r²SCAN predicts that MgZr5ScSn in Amm2 has a density of 5.947 g/cm³, a mean distance to the nearest neighbour of 3.118 Å, a lattice constant a of 5.168 Å, a lattice constant b of 6.327 Å, a lattice constant c of 11.00 Å and a mean distance from Zr to its 12 nearest neighbours of 3.170 Å.

GGA-PBEsol predicts that TaRuPt4 in F-43m has a density of 18.59 g/cm³, a mean distance to the nearest neighbour of 2.702 Å, a lattice constant a of 7.240 Å and a mean distance from Pt to its 6 nearest neighbours of 2.560 Å.

r2SCAN+D3(BJ) gives ZrTiSn2Se8 in P2 a density of 5.493 g/cm³, a mean distance to the nearest neighbour of 2.609 Å, a lattice constant a of 6.190 Å, a lattice constant b of 7.584 Å, a lattice constant c of 6.493 Å and a β of the conventional cell of 90.83 °.

r²SCAN predicts that Ta2MoW2CrN6 in C2/m has a density of 13.26 g/cm³, a mean distance to the nearest neighbour of 2.143 Å, a lattice constant a of 14.77 Å, a lattice constant b of 2.858 Å, a lattice constant c of 5.706 Å and a β of the conventional cell of 90.08 °.

GGA-PBEsol gives MnRuIr4 in P2/m a density of 18.98 g/cm³, a mean distance to the nearest neighbour of 2.615 Å, a lattice constant a of 4.623 Å, a lattice constant b of 2.678 Å, a lattice constant c of 6.538 Å and a β of the conventional cell of 90.26 °.

r2SCAN+D3(BJ) predicts that Sn6Se11S in Cm has a density of 5.727 g/cm³, a mean distance to the nearest neighbour of 2.691 Å, a lattice constant a of 37.21 Å, a lattice constant b of 3.815 Å, a lattice constant c of 6.600 Å and a β of the conventional cell of 93.41 °.

r²SCAN predicts that IrRuNi6Ge2Si6 in R3 has a density of 8.313 g/cm³, a mean distance to the nearest neighbour of 2.384 Å, a lattice constant a of 6.420 Å, a lattice constant c of 16.10 Å, a mean distance from Ru to its 13 nearest neighbours of 2.636 Å and a mean distance from Ir to its 13 nearest neighbours of 2.654 Å.

r²SCAN predicts that Y4Ga2Sn3Ge in Cm has a density of 6.246 g/cm³, a mean distance to the nearest neighbour of 2.906 Å, a lattice constant a of 7.868 Å, a lattice constant b of 8.867 Å, a lattice constant c of 7.879 Å and a β of the conventional cell of 116.7 °.

r2SCAN+rVV10 predicts that Mo3Se4Te2 in Cm has a density of 7.097 g/cm³, a mean distance to the nearest neighbour of 2.570 Å, a lattice constant a of 13.65 Å, a lattice constant b of 3.386 Å, a lattice constant c of 10.36 Å and a β of the conventional cell of 122.9 °.

r²SCAN gives Ta4VPd in Amm2 a density of 14.60 g/cm³, a mean distance to the nearest neighbour of 2.706 Å, a lattice constant a of 3.244 Å, a lattice constant b of 4.657 Å, a lattice constant c of 13.27 Å and a mean distance from V to its 8 nearest neighbours of 2.750 Å.

r²SCAN predicts that Ti4Mo2CoNi in I4/mmm has a density of 7.200 g/cm³, a mean distance to the nearest neighbour of 2.647 Å, a lattice constant a of 4.361 Å, a lattice constant c of 12.15 Å, a mean distance from Ni to its 8 nearest neighbours of 2.637 Å and a mean distance from Co to its 8 nearest neighbours of 2.637 Å.

HSE06 predicts that AlGa3As3Sb in Cm has a density of 4.967 g/cm³, a mean distance to the nearest neighbour of 2.480 Å, a lattice constant a of 13.46 Å, a lattice constant b of 8.173 Å, a lattice constant c of 9.766 Å and a β of the conventional cell of 133.5 °.

r2SCAN+D3(BJ) predicts that HfTi3S2Se4Te2 in Cm has a density of 5.595 g/cm³, a mean distance to the nearest neighbour of 2.533 Å, a lattice constant a of 12.53 Å, a lattice constant b of 7.177 Å, a lattice constant c of 8.865 Å and a β of the conventional cell of 134.6 °.

r²SCAN predicts that CuNiAl4Ru4 in P4/m has a density of 8.174 g/cm³, a mean distance to the nearest neighbour of 2.539 Å, a lattice constant a of 6.565 Å, a lattice constant c of 2.990 Å, a mean distance from Cu to its 14 nearest neighbours of 2.729 Å and a mean distance from Ni to its 14 nearest neighbours of 2.724 Å.

r²SCAN predicts that ordered Sn0.5Si0.5N in Ima2 has a density of 5.744 g/cm³, a mean distance to the nearest neighbour of 1.876 Å, a lattice constant a of 5.493 Å, a lattice constant b of 7.489 Å, a lattice constant c of 4.915 Å and a mean distance from Si to its 4 nearest neighbours of 1.764 Å.

r²SCAN predicts that Ta3Nb3W4Mo2 in I4/mmm has a density of 14.43 g/cm³, a mean distance to the nearest neighbour of 2.791 Å, a lattice constant a of 4.558 Å, a lattice constant c of 19.38 Å, a mean distance from Ta to its 8 nearest neighbours of 2.793 Å and a mean distance from Nb to its 8 nearest neighbours of 2.793 Å.

r²SCAN gives Hf3Nb3SnSi in R-3 a density of 10.49 g/cm³, a mean distance to the nearest neighbour of 2.664 Å, a lattice constant a of 7.570 Å, a lattice constant c of 18.39 Å, a mean distance from Si to its 12 nearest neighbours of 2.977 Å and a mean distance from Sn to its 12 nearest neighbours of 2.995 Å.

r²SCAN predicts that Y2Sc2Cu4O4TeSe3 in I4mm has a density of 6.101 g/cm³, a mean distance to the nearest neighbour of 2.334 Å, a lattice constant a of 5.388 Å, a lattice constant c of 17.82 Å, a mean distance from Se to its 4 nearest neighbours of 2.514 Å and a mean distance from Te to its 4 nearest neighbours of 2.616 Å.

r²SCAN predicts that ordered Mo0.25W0.75 in Fm-3m has a density of 16.97 g/cm³, a mean distance to the nearest neighbour of 2.740 Å, a lattice constant a of 6.328 Å, a mean distance from Mo to its 8 nearest neighbours of 2.740 Å and a mean distance from W to its 8 nearest neighbours of 2.740 Å.

GGA-PBEsol predicts that In2Ga2B4AsP7 in P1 has a density of 4.388 g/cm³, a mean distance to the nearest neighbour of 2.098 Å, a lattice constant a of 6.180 Å, a lattice constant b of 7.097 Å, a lattice constant c of 7.331 Å and a mean distance from As to its nearest neighbour of 2.100 Å.

GGA-PBEsol predicts that RbNbI2Cl4 in P-1 has a density of 3.623 g/cm³, a mean distance to the nearest neighbour of 2.579 Å, a lattice constant a of 6.310 Å, a lattice constant b of 6.688 Å, a lattice constant c of 6.945 Å and a mean distance from Cl to its nearest neighbour of 2.350 Å.

r²SCAN predicts that Ag2In2GaSn3 in C222 has a density of 7.759 g/cm³, a mean distance to the nearest neighbour of 3.088 Å, a mean distance from In to its 12 nearest neighbours of 3.211 Å and a mean distance from Ga to its 12 nearest neighbours of 3.181 Å.

r²SCAN gives Pb8Sn2SeS5Te4 in Amm2 a density of 7.225 g/cm³, a mean distance to the nearest neighbour of 2.915 Å, a lattice constant a of 6.237 Å, a lattice constant b of 6.237 Å, a lattice constant c of 31.25 Å and a mean distance from Se to its 6 nearest neighbours of 3.088 Å.

HSE06 gives Na8Mo2N4S3O in P1 a density of 2.606 g/cm³, a mean distance to the nearest neighbour of 2.143 Å, a lattice constant a of 6.507 Å, a lattice constant b of 6.685 Å, a lattice constant c of 9.512 Å and a mean distance from O to its nearest neighbour of 1.860 Å.

r²SCAN gives Ca2LaInSeS3 in Pm a density of 4.012 g/cm³, a mean distance to the nearest neighbour of 2.881 Å, a lattice constant a of 7.206 Å, a lattice constant b of 4.199 Å, a lattice constant c of 7.346 Å and a β of the conventional cell of 108.6 °.

r²SCAN gives CoPd2GeSb7 in P1 a density of 7.895 g/cm³, a mean distance to the nearest neighbour of 2.566 Å, a lattice constant a of 5.538 Å, a lattice constant b of 6.492 Å, a lattice constant c of 7.472 Å and a mean distance from Sb to its nearest neighbour of 2.593 Å.

r²SCAN gives Fe2Sc4Si3Ge in Cm a density of 4.616 g/cm³, a mean distance to the nearest neighbour of 2.496 Å, a lattice constant a of 6.346 Å, a lattice constant b of 8.289 Å, a lattice constant c of 6.346 Å and a β of the conventional cell of 104.9 °.

HSE06 gives BeAg2SnTe2S2 in C2 a density of 5.382 g/cm³, a mean distance to the nearest neighbour of 2.377 Å, a lattice constant a of 8.606 Å, a lattice constant b of 11.06 Å, a lattice constant c of 5.886 Å and a β of the conventional cell of 133.1 °.

r²SCAN predicts that Ca2CdAg in P4/mmm has a density of 4.718 g/cm³, a mean distance to the nearest neighbour of 3.250 Å, a mean distance from Ag to its 8 nearest neighbours of 3.250 Å and a mean distance from Cd to its 8 nearest neighbours of 3.250 Å.

HSE06 predicts that ZnCo3Te4O12 in P-1 (remark: not the ground state) has a density of 6.454 g/cm³, a mean distance to the nearest neighbour of 1.940 Å, a lattice constant a of 5.362 Å, a lattice constant b of 6.015 Å, a lattice constant c of 7.536 Å and a mean distance from Co to its 6 nearest neighbours of 2.169 Å.

HSE06 gives Li2LaSbO4 in Imma a density of 5.093 g/cm³, a mean distance to the nearest neighbour of 2.067 Å, a lattice constant a of 4.844 Å, a lattice constant b of 4.913 Å, a lattice constant c of 18.55 Å and a mean distance from La to its nearest neighbour of 2.141 Å.

r²SCAN gives Pd3PtNi6 in Pm a density of 11.40 g/cm³, a mean distance to the nearest neighbour of 2.494 Å, a lattice constant a of 6.339 Å, a lattice constant b of 2.666 Å, a lattice constant c of 7.675 Å and a β of the conventional cell of 103.4 °.